1. Ga2O3 in the amorphous state, O atom (bonded to 3 Ga; 2.89 Å from the defect) at an O vacancy holding one H (charge -1; as H on metal; the missing O was bonded to 3 Ga; nearest metals Ga at 1.5 Å, Ga at 1.7 Å, Ga at 2.2 Å, Ga at 2.9 Å and Ga at 3.4 Å): HSE06 on r2SCAN geometries (remark: such values missed their lab check; a learned potential made the glass; metals trap two of the electrons, and in HSE06 such forms are almost never as stable as charge +1; includes a lasting rearrangement of the glass) NQCC C_Q for ¹⁷O 5.03 MHz
2. In2O3 in the amorphous state, O atom (bonded to 3 In at 2.10 to 2.16 Å), defect-free, quenched sample 3: r2SCAN with semicore states (remark: such values missed their lab check; a learned potential made the glass) NQCC C_Q for ¹⁷O 4.00 MHz
3. InGaZnO4 in the amorphous state, O atom (bonded to 2 In and 2 Zn; 2.98 Å from the defect) at interstitial H (charge -1; as H on metal; nearest metals In at 1.9 Å, Zn at 2.1 Å, Ga at 2.1 Å, Zn at 2.3 Å and In at 3.1 Å): HSE06 on r2SCAN geometries (remark: such values missed their lab check; a learned potential made the glass; usually not the lowest form at this charge) NQCC C_Q for ¹⁷O 1.99 MHz
4. amorphous indium gallium zinc oxide with an atomic ratio of In:Ga:Zn = 2:1:1, O atom (bonded to 1 In and 2 Ga; 3.57 Å from the defect) at an O vacancy holding one H (charge +1; as H on metal; the missing O was bonded to 1 In, 1 Ga and 2 Zn; nearest metals In at 1.9 Å, Zn at 2.0 Å, Zn at 2.1 Å, Ga at 2.2 Å and Ga at 3.6 Å): r²SCAN (remark: such values missed their lab check; a learned potential made the glass) NQCC C_Q for ¹⁷O 3.97 MHz, asymmetry parameter of the nuclear quadrupole interaction 0.72
5. amorphous indium gallium zinc oxide with an atomic ratio of In:Ga:Zn = 10:1:1, O atom (bonded to 4 In; 1.83 Å from the defect) at interstitial H (charge +1; as a hydroxyl; nearest metals In at 2.6 Å, In at 2.6 Å, In at 3.0 Å, In at 3.1 Å and In at 3.2 Å): HSE06 on r2SCAN geometries (remark: such values missed their lab check; a learned potential made the glass; includes a lasting rearrangement of the glass) NQCC C_Q for ¹⁷O 2.07 MHz
6. amorphous In-Ga-Zn oxide (In:Ga:Zn = 2:1:2), O atom (bonded to 1 In, 1 Ga and 2 Zn at 1.85 to 2.38 Å), defect-free, quenched sample 1: LAK on r2SCAN geometries (remark: such values missed their lab check; a learned potential made the glass) NQCC C_Q for ¹⁷O 2.49 MHz
7. amorphous indium gallium zinc oxide with an atomic ratio of In:Ga:Zn = 1:3:2, O atom (bonded to 1 In and 3 Zn; 3.93 Å from the defect) at interstitial H (charge -1; as H on metal; nearest metals In at 1.8 Å, Ga at 2.7 Å, Ga at 2.7 Å, Zn at 2.8 Å and Zn at 2.9 Å): HSE06 on r2SCAN geometries (remark: such values missed their lab check; a learned potential made the glass; usually not the lowest form at this charge) NQCC C_Q for ¹⁷O -2.47 MHz
8. amorphous In-Zn mixed oxide with a molar In-to-Zn ratio of 5:1, O atom (bonded to 1 In and 2 Zn; 1.65 Å from the defect) at interstitial H (charge +1; as a hydroxyl; nearest metals Zn at 2.2 Å, In at 2.5 Å, In at 2.5 Å, Zn at 2.7 Å and In at 2.8 Å): r²SCAN (remark: such values missed their lab check; a learned potential made the glass) NQCC C_Q for ¹⁷O -3.75 MHz, asymmetry parameter of the nuclear quadrupole interaction 0.62